First-principles data

LAK ΔSCF on r2SCAN geometries run on amorphous InGaZnO4, Ga atom (neighbours O at 1.83, 1.83, 1.97 and 2.23 Å; H at 1.70 Å; nearest metal In at 2.94 Å; 1.7 Å from the defect) at an O vacancy holding one H (charge +1; as H on metal; the missing O was bonded to 2 In and 1 Ga; nearest metals Ga at 1.9 Å, In at 2.1 Å, In at 2.7 Å, In at 3.5 Å and In at 3.6 Å) (remark: not checked against measurements; a learned potential made the glass; without the cell's charged background, about 0.2 eV higher per unit of positive charge) finished: Ga 2p XPS binding energy shift vs. the mean over Ga atoms in the defect-free film = 0.18 eV